DFT results

Within PBE, CeAsS in P4/nmm is found to have a density of 6.22 g/cm³, an energy above competing phases of -106 meV/atom, a cohesive energy of 5.04 eV/atom and a states at Fermi level of 2.26 per eV per atom.
RbCuCl2F in C2/c was studied in r2SCAN, where its density equals 3.36 g/cm³, its energy above competing phases equals 25 meV/atom and its cohesive energy equals 3.31 eV/atom.
YbOI in P4/nmm was studied in r2SCAN+rVV10, where its density equals 7.65 g/cm³, its energy above competing phases equals -68 meV/atom, its cohesive energy equals 4.84 eV/atom and its states at Fermi level equals 0.80 per eV per atom.
Li2Hg3S4 in Cm was studied in r2SCAN+rVV10, where its density equals 6.37 g/cm³, its energy above competing phases equals 54 meV/atom and its cohesive energy equals 2.59 eV/atom.
Within r2SCAN+rVV10, hexagonal ZnIn2S4 in P-3m1 is found to have a density of 4.35 g/cm³, an energy above competing phases of 83 meV/atom and a cohesive energy of 3.51 eV/atom. Experiment gives ZnIn2S4 ((III)a layered polytype, R3m) a density of 4.42 g/cm³.
Within r2SCAN+U, double perovskite LiLa2MoO6 is found to have a density of 6.27 g/cm³ and an energy above competing phases of -1 meV/atom.
HgSiTe3 in C2/m was studied in vdW-DF3-opt2, where its density equals 6.23 g/cm³ and its energy above competing phases equals 41 meV/atom.
Within r2SCAN, CaNiIr4 in P-6m2 is found to have a density of 14.51 g/cm³, an energy above competing phases of 113 meV/atom, a cohesive energy of 6.03 eV/atom and a states at Fermi level of 1.08 per eV per atom.
Within r2SCAN+rVV10, Rb2MnS2 in Ibam is found to have a density of 3.36 g/cm³, an energy above competing phases of -38 meV/atom and a cohesive energy of 3.59 eV/atom.
Within r2SCAN, NaTa2BS2 in P-3m1 is found to have a density of 8.02 g/cm³, an energy above competing phases of 49 meV/atom, a cohesive energy of 6.01 eV/atom and a states at Fermi level of 0.23 per eV per atom.
Eu2MoO4S2 in I-42m was studied in r2SCAN, where its density equals 4.92 g/cm³, its energy above competing phases equals 204 meV/atom, its cohesive energy equals 5.25 eV/atom and its states at Fermi level equals 0.42 per eV per atom.
Within r2SCAN+rVV10, CsC8P in C2/m is found to have a density of 2.99 g/cm³, an energy above competing phases of 95 meV/atom and a cohesive energy of 6.63 eV/atom.
SrCoFeO4 in Cc was studied in r2SCAN+U, where its density equals 4.32 g/cm³ and its energy above competing phases equals 80 meV/atom.
NaPt3TlPb in P6_3/mmc was studied in r2SCAN+rVV10, where its density equals 13.10 g/cm³, its cohesive energy equals 4.37 eV/atom and its states at Fermi level equals 0.19 per eV per atom.
Within r2SCAN, CaO in F-43m is found to have a density of 2.64 g/cm³ and a cohesive energy of 5.43 eV/atom. As measured, CaO (Fm-3m) has a cohesive energy of 1062 kJ/mol, or 5.503 eV per atom (standard enthalpy of atomisation). As measured, CaO (halite, Fm-3m) has a density of 3.35 g/cm³ (calculated from molar volume).
Within r2SCAN, LiAl2SbO6 in R3 is found to have a density of 4.90 g/cm³ and a cohesive energy of 5.38 eV/atom.
Li4U3Bi4 in P-3m1 was studied in PBE, where its density equals 9.07 g/cm³, its energy above competing phases equals 159 meV/atom, its cohesive energy equals 3.33 eV/atom and its states at Fermi level equals 1.64 per eV per atom.
CsNO2 in P21 was studied in r2SCAN+rVV10, where its density equals 3.83 g/cm³, its energy above competing phases equals 3 meV/atom and its cohesive energy equals 3.87 eV/atom. Experiment gives CsNO2 (cubic, Pm-3m) a density of 3.5 g/cm³.
ScPdSi in Pnma was studied in r2SCAN, where its density equals 6.01 g/cm³, its energy above competing phases equals -24 meV/atom, its cohesive energy equals 5.27 eV/atom and its states at Fermi level equals 0.49 per eV per atom.
Within r2SCAN, Mg3WN4 in Pmn2_1 is found to have a density of 5.05 g/cm³, an energy above competing phases of -153 meV/atom and a cohesive energy of 5.11 eV/atom.
Within r2SCAN+U, RbV2O5 in Cc is found to have a density of 3.34 g/cm³.
Ba2SrHf2SnO9 in P-3m1 was studied in r2SCAN, where its density equals 7.66 g/cm³, its energy above competing phases equals 12 meV/atom and its cohesive energy equals 6.42 eV/atom.
Sr3Ni2O6 in I4/mmm was studied in r2SCAN+U, where its density equals 5.43 g/cm³ and its states at Fermi level equals 0.28 per eV per atom.
Within r2SCAN, RbNaMn2As2 in P4/nmm is found to have a density of 4.29 g/cm³, an energy above competing phases of 8 meV/atom and a cohesive energy of 3.00 eV/atom.
Within r2SCAN+U, Ti2I3Cl3 in Cm is found to have a density of 3.60 g/cm³ and an energy above competing phases of 30 meV/atom.
Within r2SCAN, PaNiSi in P-6m2 is found to have a density of 10.00 g/cm³, an energy above competing phases of 5 meV/atom, a cohesive energy of 5.95 eV/atom and a states at Fermi level of 0.85 per eV per atom.
Within r2SCAN, Dy3Mg6Ge5 in R-3m is found to have a density of 5.39 g/cm³, an energy above competing phases of 50 meV/atom and a states at Fermi level of 0.23 per eV per atom.
LiBeBO3 in P2_1 was studied in r2SCAN, where its density equals 2.63 g/cm³, its energy above competing phases equals 47 meV/atom and its cohesive energy equals 6.00 eV/atom.
Within r2SCAN+D4, GaAlTe2 in P6_3mc is found to have a density of 4.71 g/cm³ and an energy above competing phases of -2 meV/atom.
Within r2SCAN+rVV10, K2TcBr6 in Fm-3m is found to have a density of 3.99 g/cm³, an energy above competing phases of 6 meV/atom and a cohesive energy of 3.20 eV/atom.
Ti2AlGe2 in Pmmn was studied in r2SCAN, where its density equals 5.62 g/cm³, its energy above competing phases equals 47 meV/atom, its cohesive energy equals 4.66 eV/atom and its states at Fermi level equals 0.56 per eV per atom.
Within r2SCAN+rVV10, YZrI6 in P2/m is found to have a density of 4.88 g/cm³, an energy above competing phases of 32 meV/atom and a cohesive energy of 3.72 eV/atom.